DFT results

formula & case & functional & remark & result \\
\hline
amorphous As$_{13}$Te$_{39}$Se$_{48}$ (at.%) & - & r2SCAN+rVV10 & a learned potential made the glass & harmonic lattice specific heat C$_{V}$ at 500 K 0.253 J/(g K); harmonic lattice specific heat C$_{V}$ at 600 K 0.254 J/(g K) \\
amorphous Al$_{2}$O$_{3}$–HfO$_{2}$–La$_{2}$O$_{3}$ (44.6 mol% Al$_{2}$O$_{3}$, 46.2 mol% HfO$_{2}$, 9.2 mol% La$_{2}$O$_{3}$) & - & r2SCAN meta-GGA & a learned potential made the glass & zero-frequency dielectric constant 13.711 \\
amorphous Nb$_{2}$O$_{5}$–TiO$_{2}$ (43.9 mol% Nb$_{2}$O$_{5}$, 56.1 mol% TiO$_{2}$) & - & r2SCAN+rVV10 & a learned potential made the glass & Cahill-Watson-Pohl minimum thermal conductivity at T = 300 K 0.94 W/(m·K); Cahill minimum lattice thermal conductivity κ$_{min}$ at high temperature 1.1 W/(m·K); longitudinal sound velocity v$_{l}$ 5.04 km s⁻¹; shear wave velocity 2.76 km s⁻¹ \\
amorphous Zr60Ta34Si6 & - & r2SCAN meta-GGA & a learned potential made the glass & harmonic lattice specific heat C$_{V}$ at 500 K 0.208 J/(g K); harmonic lattice specific heat C$_{V}$ at 600 K 0.209 J/(g K) \\
amorphous O$_{66.67}$Ti$_{33.33}$ & Cl in an interstitial position (Cl$_\text{i}$), averaged over sites & r2SCAN meta-GGA & the same calculation in HSE06 failed its lab check; a learned potential made the glass & (+/0) charge transition level above the VBM 1.61 eV; acceptor ionization energy (0/-) 0.65 eV; (+/-) charge transition level above the VBM 1.13 eV \\
amorphous La2Si2O7 & interstitial Li & HSE06 hybrid DFT & this method failed its lab check; a learned potential made the glass; the carrier often lies away from the defect & SD of the (+1/0) level above E$_{V}$ over sites 0.40 eV \\
amorphous Ta$_{2}$O$_{5}$–HfO$_{2}$–GeO$_{2}$ (25.8 mol% Ta$_{2}$O$_{5}$, 41.5 mol% HfO$_{2}$, 32.7 mol% GeO$_{2}$) & - & r2SCAN+rVV10 & a learned potential made the glass & Cahill-Watson-Pohl minimum thermal conductivity at T = 300 K 0.77 W/(m·K); Cahill minimum lattice thermal conductivity κ$_{min}$ at high temperature 0.83 W/(m·K); longitudinal sound velocity v$_{l}$ 3.98 km s⁻¹; shear wave velocity 2.24 km s⁻¹ \\
amorphous Fe$_{62}$Co$_{19}$B$_{19}$ (at.%) & - & r2SCAN meta-GGA & a learned potential made the glass & harmonic lattice specific heat C$_{V}$ at 500 K 0.492 J/(g K); harmonic lattice specific heat C$_{V}$ at 600 K 0.500 J/(g K) \\
amorphous HfO$_{2}$–Al$_{2}$O$_{3}$–SiO$_{2}$ (62.1 mol% HfO$_{2}$, 24.2 mol% Al$_{2}$O$_{3}$, 13.7 mol% SiO$_{2}$) & - & r2SCAN+rVV10 & a learned potential made the glass & mass per unit volume 6.55 g/cm³ \\
amorphous Ta75Ti25 oxide & - & r2SCAN+rVV10 & a learned potential made the glass & electronic dielectric constant 4.70; zero-frequency dielectric constant 23.6 \\
amorphous SrTiO3 & Ta on Ti's site, mean over sites, Fermi level at the valence band's top, against bcc Ta and ω-Ti & r2SCAN meta-GGA & the same calculation in HSE06 failed its lab check; a learned potential made the glass & formation energy of the defect with charge +1 -1.61 eV; formation energy of the defect with charge 0 1.62 eV; formation energy of the defect with charge -1 5.05 eV \\
amorphous Si79Ca21 oxynitride with 56% N & - & r2SCAN meta-GGA & a learned potential made the glass & zero-frequency dielectric constant 8.352 \\